DFT results

Formula & System & Method & Remark & Result \\
\hline
a-HfO$_{2}$ slab with 6.7 surface OH per nm² & reaction O-H* + Hf(NMe2)4 → O-Hf(NMe2)3* + HNMe2 (Hf(NMe2)4 = tetrakis(dimethylamido)hafnium) at a full inhibitor layer of benzenethiol (bound by PhSH + OH* → C6H5S* + H2O; 4.2 per nm²), supercell area of 1.19 nm² & optB88-vdW//r2SCAN+rVV10 & not checked against measurements; a surface atom is drawn up, over an unknown barrier; one patch of a glass that a learned potential made; other bonds change too & reaction energy (from the separated reactants to the separated products) 0.57 eV \\
Ru adatom on a free-standing 1H-MoS$_{2}$ monolayer with a nearest-neighbour S divacancy in the top layer & at the energy maximum along the penetration reaction coordinate & r2SCAN+rVV10 & - & height above the sheet's mid-plane -2.02 Å; Bader charge of Ru 0.40 e; Hirshfeld moment of Ru 1.02 μB; net spin moment 2 μB; shortest Ru-S distance 2.19 Å; shortest Ru-Mo distance 2.24 Å \\
the gas-phase reaction Te(iPr)2 + H2O → Te(iPr)(OH) + C3H8 & - & PBE0-D3(BJ) & not checked against measurements; the barrier from the reactants' complex may be much higher & activation enthalpy at 298 K (one step, from separated reactants) 229.6 kJ/mol; activation entropy at 298 K and 1 bar (one step, from separated reactants) -143 J/(mol K) \\
Cl in place of Si at the MoSi$_{2}$(110) (tetragonal) / TiN(111) (N-terminated) coincidence interface & interfacial solute density of one atom per 0.71 nm², 4:9 surface cells in coincidence at 0.1°, TiN side strained by 0.9% and 0.6% & GGA-PBEsol & the same calculation in r2SCAN missed its lab check; an idealized interface, with no sites tried inside the TiN; the fracture surfaces are metastable & Rice-Wang change in the work of separation per solute atom (negative if embrittling) (solute on the MoSi2 fracture surface) -3.11 eV \\
F/diamond(100), coverage 19.8 F nm⁻², adsorbed on the clean 2×1 reconstruction with symmetric dimers & cell area 1.01 nm² & r2SCAN+rVV10 & a rebuilt layer, which a real surface needn't reach; r2SCAN+rVV10's magnetism here may be an artefact; this coverage is unstable against its neighbours, or a lower structure was missed & number of broken back bonds in the cell 6 \\
monoclinic (P21/c) ZrO$_{2}$ with Gd on 6.25% of cation sites and F on 3.12% of anion sites & cell and ions relaxed to zero stress, single Zr$_{30}$Gd$_{2}$O$_{62}$F$_{2}$ SQS cell & r2SCAN+rVV10 & - & effective coordination number of Gd 6.9; mean bond length of Gd 2.274 Å; effective coordination number of Zr 6.7; mean bond length of Zr 2.143 Å; effective coordination number of O 3.4; mean bond length of O 2.149 Å \\
O(2×1)/Mo(110) (θ = 0.50 ML, threefold hollow) & reaction WF6 → WF5* + F* (dissociative adsorption), surface supercell of 1.12 nm² & r2SCAN+rVV10 & other bonds change too & zero-point correction to the reaction energy (from the separated reactants to the product) -0.01 eV \\
2H-aluminum nitride & Co substitutional on Al (Co$_\text{Al}$), most stable geometry for each charge state & r²SCAN & not checked against measurements & transition level above valence band (+1/0) 0.56 eV; pressure coefficient of the transition level's height above the valence band (+1/0) 3 meV/GPa; pressure coefficient of the transition level's depth below the conduction band (+1/0) 39 meV/GPa \\
gas-phase reaction SiCl3(dmae) → SiCl3 + dmae & dmae: 2-dimethylaminoethoxo & a collision-limit estimate on r2SCAN-D4//PBE0-D3(BJ) & not checked against measurements & log10 of an upper bound on the high-pressure rate constant in s⁻¹ (200 °C) -27.4; log10 of an upper bound on the high-pressure rate constant in s⁻¹ (300 °C) -19.0; log10 of an upper bound on the high-pressure rate constant in s⁻¹ (400 °C) -13.1 \\
face-centred cubic iridium (111) surface carrying one hydrogen adatom per surface cell & in-plane cell area 102 Å² & PBEsol + spin-orbit coupling + Boltzmann transport & the same calculation in r2SCAN missed its lab check & diffuseness 1 - p of electron scattering (share of drift momentum lost, 0 if specular) 0.593; added resistivity times thickness per surface of a thick film 3.69 μΩ cm nm; diffuse-scattering cross-section per defect 10.0 Å²; rise in resistivity times thickness over the clean surface's, scaled to one defect per nm² 0.62 μΩ cm nm \\
decomposition of chemisorbed or physisorbed AlFI$_{2}$ to surface-bound AlFI and I on Al/Ir-terminated IrAl(110) & - & rev-vdW-DF2 & this method puts whole depositions too far uphill & reaction energy (each species adsorbed separately) -0.02 eV \\
a-In–Ga–Zn–O with cation ratio In:Ga:Zn = 1:1:4 & In atom (neighbours O at 2.13, 2.19, 2.21 and 2.33 Å; H at 1.80 Å; nearest metal Zn at 3.07 Å; 1.8 Å from the defect) at interstitial H (charge -1; as H on metal; nearest metals In at 1.8 Å, In at 2.0 Å, Zn at 3.0 Å, Zn at 3.0 Å and Zn at 3.2 Å) & r²SCAN & such values missed their lab check, which had only other elements; a learned potential made the glass; usually not the lowest form at this charge; includes a lasting rearrangement of the glass & quadrupole coupling C_Q of ¹¹⁵In 370 MHz; field-gradient asymmetry η 0.75 \\
clean 2×1-reconstructed Si(001) surface with one P atom at the nearest like surface site to which the reaction site is not bonded & reaction SiH2Cl2(g) → SiHCl2* + H* (dissociative adsorption) at the two atoms of one dimer (bare Si and bare Si), surface supercell of 2.36 nm² & r2SCAN+rVV10 & this method missed its lab check on barriers & activation barrier (from the adsorbed state) 0.24 eV; transition-state energy (relative to the separated reactants) -0.21 eV; reverse barrier 2.20 eV; overall barrier (largest rise from any state to a later one) 0.24 eV \\
wurtzite GaN co-doped with Li (2.08% of cation sites) and Ti (4.17% of cation sites) & single-domain, fully relaxed Ga$_{45}$Ti$_{2}$LiN$_{48}$ supercell, one special quasi-random structure & r²SCAN & the same calculation in r2SCAN+rVV10 missed its lab check & piezoelectric constant d33 2.8 pm/V; piezoelectric constant d31 -1.4 pm/V; piezoelectric constant d15 -2.8 pm/V; piezoelectric constant d33,f of a clamped film (along c) 2.06 pm/V \\
isolated neutral Cl–Ga atom pair & lowest state found, positive when the dipole vector (− to +) points toward Ga & scalar-relativistic r2SCAN & - & dipole moment (1.1 Å apart) -2.24 D; dipole moment (1.2 Å apart) -2.47 D; dipole moment (1.3 Å apart) -2.49 D; dipole moment (1.4 Å apart) -2.34 D; dipole moment (1.5 Å apart) -2.03 D; dipole moment (1.6 Å apart) -1.60 D \\
adsorbed Al(CH$_{3}$)$_{2}$Cl on W(110) & - & rev-vdW-DF2 & this method missed its lab check; some starts fell apart, so it may be short-lived & adsorption energy (negative if bound) -2.08 eV; formation energy (against Al(s), CH4(g), HCl(g) and H2(g)) -1.93 eV \\